formula, symmetry, case, method, remark, result
GaInS2, -, "two-dimensional (2D) nanosheet, fixed InGaSe2 cell", GGA-PBEsol, -, mean distance to the nearest neighbour 2.473 Å; height between the outermost atoms 4.748 Å; mean distance from the S site to its 3 nearest neighbours 2.473 Å
Cu3Ir, No. 65, fixed CoCu3 cell, GGA-PBEsol, -, mean distance to the nearest neighbour 2.452 Å; mean distance from the Ir site to its 12 nearest neighbours 2.507 Å
gamma-Nb4N3, No. 139, "-2.4% equibiaxial strain in (001), other strain components zero", LDA, -, mean distance to the nearest neighbour 2.109 Å; shortest distance from N to its first shell of neighbours 2.109 Å; longest distance from N to its first shell of neighbours 2.143 Å
orthorhombic MgSiN2, Pna21, +6.75% shear strain between [010] and [001], LDA, -, mean distance to the nearest neighbour 1.813 Å; shortest distance from N to its first shell of neighbours 1.713 Å; longest distance from N to its first shell of neighbours 1.762 Å
Mg2MoN2Br, P-6m2, on the lattice of Mg2MoN2Cl, GGA-PBEsol, -, mean distance to the nearest neighbour 2.160 Å; mean distance from the Br site to its 2 nearest neighbours 2.432 Å
Hf2ZnMgO6, No. 146, -, GGA-PBE, doubtful, mean distance to the nearest neighbour 2.057 Å; lattice constant c 14.26 Å; mean distance from the Hf site to its 6 nearest neighbours 2.112 Å
Sc2BiLaO6, No. 155, fixed LaBiAl2O6 cell, GGA-PBE, -, mean distance to the nearest neighbour 2.021 Å; mean distance from the Sc site to its 6 nearest neighbours 1.967 Å
Pd6FeMn, No. 123, fixed MnFeNi6 cell, GGA-PBE, -, mean distance to the nearest neighbour 2.508 Å; mean distance from the Pd site to its 12 nearest neighbours 2.515 Å
BN (boron nitride), -, "two-dimensional (2D) nanosheet, biaxial strain ε_∥ = +2.25%", GGA-PBE, -, mean distance to the nearest neighbour 1.483 Å; height between the outermost atoms 0.000 Å; shortest distance from B to its first shell of neighbours 1.483 Å; longest distance from B to its first shell of neighbours 1.483 Å
SnTiS2Se2, No. 10, "-3% equibiaxial strain in (100), other strain components zero", PBE+D3(BJ), -, mean distance to the nearest neighbour 2.486 Å; shortest distance from Sn to its first shell of neighbours 2.538 Å; longest distance from Sn to its first shell of neighbours 2.686 Å
Sn3In5Au3Sb, No. 38, "+1.5% equibiaxial strain in (001), other strain components zero", GGA-PBEsol, -, mean distance to the nearest neighbour 2.880 Å; shortest distance from Sb to its first shell of neighbours 3.082 Å; longest distance from Sb to its first shell of neighbours 3.180 Å
NaHSeO4 (sodium biselenate), No. 14, "+2.4% strain along the [001] axis, no transverse cell relaxation", r²SCAN, -, mean distance to the nearest neighbour 1.559 Å; shortest distance from O to its first shell of neighbours 1.006 Å; longest distance from O to its first shell of neighbours 1.658 Å
Al3GaAs4, No. 6, +2.25% [001]/[100] shear strain, GGA-PBE, -, mean distance to the nearest neighbour 2.477 Å; shortest distance from As to its first shell of neighbours 2.473 Å; longest distance from As to its first shell of neighbours 2.498 Å
GaAlMg14, No. 38, +4.5% [100]/[001] shear strain, GGA-PBEsol, -, mean distance to the nearest neighbour 3.024 Å; shortest distance from Ga to its first shell of neighbours 2.981 Å; longest distance from Ga to its first shell of neighbours 3.176 Å
Pb2Pd, No. 140, "+1% equibiaxial strain in (001), other strain components zero", r²SCAN, -, mean distance to the nearest neighbour 2.990 Å; shortest distance from Pd to its first shell of neighbours 2.949 Å; longest distance from Pd to its first shell of neighbours 3.010 Å
Ba3B, No. 193, fixed Ba3C cell, PBE+D3(BJ), -, mean distance to the nearest neighbour 2.943 Å; mean distance from the B site to its 6 nearest neighbours 2.943 Å
Mn2AuSi, P4/mmm, -, GGA-PBEsol, -, mean distance to the nearest neighbour 2.523 Å; lattice constant a 2.722 Å; lattice constant c 7.046 Å; mean distance from the Si site to its 14 nearest neighbours 2.685 Å
CoPtGeSi, Pm, on the lattice of PdPtGeSi, GGA-PBE, -, mean distance to the nearest neighbour 2.413 Å; mean distance from the Co site to its 10 nearest neighbours 2.677 Å
BaSrTi2O6 (BST 50/50), No. 123, "-3% equibiaxial strain in (110), other strain components zero", GGA-PBE, -, mean distance to the nearest neighbour 2.097 Å; shortest distance from O to its first shell of neighbours 1.898 Å; longest distance from O to its first shell of neighbours 1.968 Å
rocksalt scandium mononitride, No. 225, +2.25% [110]/[001] shear strain, GGA-PBEsol, -, mean distance to the nearest neighbour 2.236 Å; shortest distance from Sc to its first shell of neighbours 2.236 Å; longest distance from Sc to its first shell of neighbours 2.236 Å
SrMgF4, Cmc21, "+2% biaxial strain in the (001) plane, other dimensions held", GGA-PBE, -, mean distance to the nearest neighbour 2.094 Å; shortest distance from Sr to its first shell of neighbours 2.510 Å; longest distance from Sr to its first shell of neighbours 3.005 Å
AuIr2Mn, No. 25, fixed MnCo2Au cell, GGA-PBE, -, mean distance to the nearest neighbour 2.551 Å; mean distance from the Ir site to its first shell of neighbours 2.722 Å
AlCuLa2, No. 123, "-1.5% strain along the [001] axis, no transverse cell relaxation", GGA-PBE, -, mean distance to the nearest neighbour 3.197 Å; shortest distance from La to its first shell of neighbours 3.177 Å; longest distance from La to its first shell of neighbours 3.947 Å
LuScTa2Se8, Cm, "+3% biaxial strain in the (010) plane, other dimensions held", GGA-PBE, -, mean distance to the nearest neighbour 2.537 Å; shortest distance from Se to its first shell of neighbours 2.344 Å; longest distance from Se to its first shell of neighbours 2.943 Å
rutile germanium oxide, No. 136, under uniaxial strain of -4.5% in the [001] direction, GGA-PBE, doubtful, mean distance to the nearest neighbour 1.852 Å; shortest distance from Ge to its first shell of neighbours 1.852 Å
SnSSe, -, sheet, GGA-PBEsol, -, mean distance to the nearest neighbour 2.664 Å; height between the outermost atoms 3.313 Å; lattice constant a 3.649 Å; mean distance from the Sn site to its 6 nearest neighbours 2.681 Å
MoWSe4, No. 187, +2.4% [1-100]/[11-20] shear strain, PBE+D3(BJ), -, mean distance to the nearest neighbour 2.523 Å; shortest distance from Se to its first shell of neighbours 2.519 Å; longest distance from Se to its first shell of neighbours 2.545 Å
Laves phase Bi2Cs, -, fixed RbBi2 cell, r²SCAN, -, mean distance to the nearest neighbour 3.605 Å; mean distance from the Cs site to its 16 nearest neighbours 4.042 Å
Ca3Ru2O7 (bilayer calcium ruthenate), No. 139, fixed Sr3Ru2O7 cell, GGA-PBEsol, -, mean distance to the nearest neighbour 2.095 Å; mean distance from the Ca site to its first shell of neighbours 2.713 Å
TaZrC2, No. 123, "+1.6% equibiaxial strain in (001), other strain components zero", GGA-PBE, -, mean distance to the nearest neighbour 2.281 Å; shortest distance from Ta to its first shell of neighbours 2.281 Å; longest distance from Ta to its first shell of neighbours 2.331 Å
Ag6SiMoO8, No. 146, "+2.25% equibiaxial strain in (10-10), other strain components zero", GGA-PBE, -, mean distance to the nearest neighbour 1.908 Å; shortest distance from O to its first shell of neighbours 1.670 Å; longest distance from O to its first shell of neighbours 1.808 Å
AlInN2, No. 31, "+3% equibiaxial strain in (001), other strain components zero", GGA-PBE, -, mean distance to the nearest neighbour 1.999 Å; shortest distance from In to its first shell of neighbours 2.186 Å; longest distance from In to its first shell of neighbours 2.252 Å